Calculated properties

Task: estimate the PBEsol ΔSCF on r²SCAN+rVV10 geometries result for a surface O atom (bonded to Hf, and to Hf of the adsorbate; 0.7 Å above the adsorbate-free surface's top heavy atom) beside the adsorbed product of the step O-H* + (O)2HfCl2* → (O)3HfCl* + HCl (earlier: HfCl4 binds at O-H and loses Cl as HCl, then the grafted group loses Cl as HCl to another O-H) on hydroxylated monoclinic HfO2(001), with 7.6 bridging OH per nm² (coverage 0.95 per nm²) (remark: its lab check passed, but had no case like this; the product may have lower forms).
Answer: core-level O 1s binding energy (from the vacuum level of the adsorbate-free surface, calibrated to one measured line) 534.57 eV and core-level O 1s binding-energy shift (relative to the substrate's own line) -0.83 eV

Task: estimate the rev-vdW-DF2 result for CH3C(CH)C(CH2)CH3 adsorbed on Al/Ru-terminated RuAl(110) (remark: this method missed its lab check).
Answer: formation energy (against CH4(g) and H2(g)) 4.13 eV

Q: What does CCSD(T) with measured sublimation enthalpies give for the reaction MoO2(acac)2(g) + 1/2 CH3OH(g) → Mo(s) + 13/2 CO(g) + 4 CH4(g) (acac: acetylacetonate)?
A: The reaction enthalpy at 298 K is 2.88 eV.

Task: estimate the RPBE//r²SCAN+rVV10 result for the reaction Pb* + F* + HCl(g) → PbCl* + HF(g) at a top Pb atom (originally bonded to 7 F) on β-PbF2 (111) surface (A = 1.35 nm² per surface cell) (remark: not checked against measurements; may include a rearrangement of the surface).
Answer: reaction energy of the ligand's uptake 0.78 eV